DFT results

At the WC level, NaRbTeSe (P3m1) shows a formation energy from the elements of -0.70 eV atom⁻¹. At the optB88-vdW level, Cu₂HgSnSe₂Te₂ (Fmm2) shows a formation energy from the elements of -0.17 eV atom⁻¹. At the PET-OMat-S (machine-learned potential) level, La₂Sc₂InN₅ (R3m) shows a formation energy from the elements of -1.16 eV atom⁻¹. According to r2SCAN+rVV10, TaW₂MoCo₂ (Fmm2) has a formation energy from the elements of 0.01 eV atom⁻¹. At the PET-OMat-S (machine-learned potential) level, SrCa₃Se₈ (P2) shows a formation energy from the elements of -1.26 eV atom⁻¹. According to RPA@r2SCAN, Al₄SnSiS₂ (I4̄) has a formation energy from the elements of -0.50 eV atom⁻¹. According to MACE-MPA-0 (machine-learned potential), Ni₂Sn₃ (P3̄m1) has a formation energy from the elements of -0.08 eV atom⁻¹. According to WC, V₄NbC₄ (I4/m) (remark: doubtful: it includes the strain energy of another functional's geometry) has a formation energy from the elements of -0.60 eV atom⁻¹. At the HSE level, NiSn2 (Fm-3m) (remark: doubtful: it includes the strain energy of another functional's geometry) shows a formation energy from the elements of -0.19 eV atom⁻¹. According to vdW-DF2, CaAg3Zn2 (Cmmm) has a formation energy from the elements of -0.25 eV atom⁻¹. According to r2SCAN+D3(BJ), MgCdZn₂Te₂Se₂ (C2) (remark: doubtful: it includes the strain energy of another functional's geometry) has a formation energy from the elements of -0.78 eV atom⁻¹. According to RPA@r2SCAN, HfCuP (P6̄m2) (remark: doubtful: it includes the strain energy of another functional's geometry) has a formation energy from the elements of -0.71 eV atom⁻¹. At the GGA-PBEsol level, WRh2Cu (I4/mmm) shows a formation energy from the elements of -0.16 eV atom⁻¹. According to GGA-PBEsol, Ag₂GeS₃ (Cmc2₁) has a formation energy from the elements of -0.24 eV atom⁻¹. Experiment gives it a formation enthalpy of -198 kJ/mol, or -0.342 eV/atom (298 K, EMF). At the HSE level, Pt₂CuIn (Fm3̄m) shows a formation energy from the elements of -0.46 eV atom⁻¹. At the HSE level, Ni₂CuZn (C2/m) (remark: doubtful) shows a formation energy from the elements of -0.11 eV atom⁻¹. According to HSE, ScLu2AlO6 (C2/m) has a formation energy from the elements of -3.48 eV atom⁻¹. According to TM, Li₂TaBiO₆ (R3) has a formation energy from the elements of -2.04 eV atom⁻¹. At the HSE level, Nb2Au (I4/mcm) (remark: doubtful: it includes the strain energy of another functional's geometry) shows a formation energy from the elements of 0.11 eV atom⁻¹. According to optB86b-vdW, MgCd6Se6Te (R3m) (remark: doubtful: it includes the strain energy of another functional's geometry) has a formation energy from the elements of -0.60 eV atom⁻¹. At the optB88-vdW level, WGeSi (C2/c) shows a formation energy from the elements of 0.14 eV atom⁻¹. At the r²SCAN level, PbCd3S2Te2 (P3m1) shows a formation energy from the elements of -0.55 eV atom⁻¹. According to HSE, Sr₂Ir₃Rh (R3̄m) (remark: doubtful: it includes the strain energy of another functional's geometry) has a formation energy from the elements of -0.27 eV atom⁻¹. At the r2SCAN+SOC level, Ta₆CN₂ (P3̄1m) shows a formation energy from the elements of -0.92 eV atom⁻¹. At the mBEEF level, AuAg2Sn (I-4m2) (remark: doubtful: it includes the strain energy of another functional's geometry) shows a formation energy from the elements of -0.07 eV atom⁻¹. At the r²SCAN level, LiAgIn₂Se₄ (I4̄) shows a formation energy from the elements of -0.79 eV atom⁻¹. According to OFR2, HfMoSe₄ (C2/m) (remark: doubtful: it includes the strain energy of another functional's geometry) has a formation energy from the elements of -0.86 eV atom⁻¹. According to r²SCAN, Sr₈RuRh₃ (Pm3̄m) has a formation energy from the elements of 0.05 eV atom⁻¹. According to PET-MAD-S 1.6 (machine-learned potential), TaRu₂Sb (P4/mmm) has a formation energy from the elements of -0.09 eV atom⁻¹. According to WC, Cs₂PdTe₂ (Immm) has a formation energy from the elements of -0.83 eV atom⁻¹. According to r²SCAN, InAlS₃ (R3c) has a formation energy from the elements of -0.97 eV atom⁻¹. At the PET-OMat-S+D3(BJ) (machine-learned potential) level, SrCdAsI (R3̄m) shows a formation energy from the elements of -1.12 eV atom⁻¹.